First-principles data

[DFT-r2SCAN] amorphous InGaZnO4 of low density (5.24 g/cm³), Zn atom (neighbours O at 1.83, 1.91 and 2.08 Å; nearest metal Ga at 2.68 Å; 2.15 Å from the defect) at an O vacancy (charge +1; the missing O was bonded to 2 Ga and 2 Zn; nearest metals Ga at 1.7 Å, Zn at 2.1 Å, Zn at 2.3 Å, Ga at 2.6 Å and Zn at 3.5 Å) (remark: a learned potential made the glass; the structure isn't a minimum in HSE06; this form is never the stable one in HSE06): atomic s spin population ρs in the PAW sphere = 0.008 electrons, on-site p spin magnetisation within the PAW radius = 0.019 electrons, d-projected spin population within the atomic PAW sphere = 0.013 electrons